chalcopyrite ZnGeAs₂ in I4̄2d, no. 122, under uniaxial strain of +0.5% in the [001] direction
functional: DFT (LDA)
energy relative to the unstrained structure: 0.134 meV/atom
axial stress under uniaxial loading (tensile positive): 0.387 GPa

K₃Li₃PAs in R3m, no. 160, +0.8% biaxial strain parallel to (0001)
functional: PET-MAD-S 1.6 (machine-learned potential)
energy relative to the unstrained structure: 0.415 meV/atom
mean in-plane stress σ∥ (positive = tensile): 0.296 GPa

A15 Ti₃Ir, under uniaxial strain of -2.4% in the [111] direction
functional: PET-MAD-S 1.6 (machine-learned potential)
energy relative to the unstrained structure: 3.722 meV/atom
axial stress under uniaxial loading (tensile positive): -3.115 GPa

Mg5ZnO6 in C2/m, -2% biaxial strain in the (001) plane
functional: PBEsol+D3
energy relative to the unstrained structure: 9.468 meV/atom
mean in-plane stress σ∥ (positive = tensile): -8.222 GPa

NaLi₂H₃ in P3̄m1, no. 164, under uniaxial strain of -2% in the [112̄0] direction
functional: DFT-PBEsol
energy relative to the unstrained structure: 0.883 meV/atom
axial stress under uniaxial loading (tensile positive): -1.457 GPa

ordered Hf₀.₂₅Zr₀.₇₅O₂ in C2/m, no. 12, under uniaxial strain of -1.5% in the [010] direction
functional: DFT-PBEsol
energy relative to the unstrained structure: 3.411 meV/atom
axial stress under uniaxial loading (tensile positive): -5.645 GPa

Ta3WMo3 in R3m, -0.75% biaxial strain in the (0001) plane
functional: PET-OMat-S (machine-learned potential)
energy relative to the unstrained structure: 1.823 meV/atom
mean in-plane stress σ∥ (positive = tensile): -2.331 GPa

O3-NaScO₂, +3% biaxial strain parallel to (0001)
functional: DFT-PBE
energy relative to the unstrained structure: 19.22 meV/atom
mean in-plane stress σ∥ (positive = tensile): 8.369 GPa

MoWO6 in Amm2, -1.6% biaxial strain in the (001) plane
functional: DFT-r2SCAN
remark: doubtful: it includes the strain energy of another functional's geometry
energy relative to the unstrained structure: 5.770 meV/atom

hcp Ni in P6₃/mmc, no. 194, uniaxial strain ∥ [11̄00]: +1.6%, transverse dimensions constant
functional: MACE-MPA-0 (machine-learned potential)
energy relative to the unstrained structure: 2.752 meV/atom
axial stress under uniaxial loading (tensile positive): 4.962 GPa

ScInAl2N4 in P3m1, -1% biaxial strain in the (10-10) plane
functional: CHGNet 0.3.0 (machine-learned potential)
energy relative to the unstrained structure: 1.672 meV/atom
mean in-plane stress σ∥ (positive = tensile): -2.042 GPa

GeSi₂ in Cm, no. 8, under uniaxial strain of +1.5% in the [001] direction
functional: PET-OMat-S (machine-learned potential)
energy relative to the unstrained structure: 1.803 meV/atom
axial stress under uniaxial loading (tensile positive): 1.815 GPa

Cs2CuNbSe4 in Fddd, +4.5% uniaxial strain along [001], other dimensions held
functional: PET-OMat-S (machine-learned potential)
energy relative to the unstrained structure: 3.759 meV/atom
axial stress under uniaxial loading (tensile positive): 0.702 GPa

ordered AlP₀.₅Sb₀.₅ in P4̄m2, no. 115, +1.2% [110]/[001] shear strain
functional: r2SCAN+D3(BJ)
energy relative to the unstrained structure: 0.544 meV/atom
τ: 0.616 GPa

ordered Sn₀.₅Ge₀.₅O₂ in P2₁/c, no. 14, +1.5% biaxial strain parallel to (100)
functional: PET-OMat-S (machine-learned potential)
energy relative to the unstrained structure: 4.441 meV/atom
mean in-plane stress σ∥ (positive = tensile): 4.115 GPa

Bi₂Te₃ in R3̄m, no. 166, ε_biax = +1% in the (0001) plane, all other strains zero
functional: PBE+D3(BJ)
energy relative to the unstrained structure: 1.559 meV/atom
mean in-plane stress σ∥ (positive = tensile): 0.870 GPa